First-principles data

r²SCAN+rVV10 run on single W adatom on Cu(111) with 0.25 ML Sn substituted into the top layer (remark: functionals disagree on its spin; the added element's arrangement is assumed) finished: shortest adatom–Cu bond length at the saddle point of the hop with the lowest activation energy = 2.34 angstrom, vertical distance above the clean surface's outermost atom at the saddle of the minimum-barrier hop = 1.31 angstrom, q_Bader at the saddle point of the easiest hop = 0.26 e, absolute value of the Hirshfeld-projected spin moment on the adatom, easiest-hop TS = 3.09 Bohr magnetons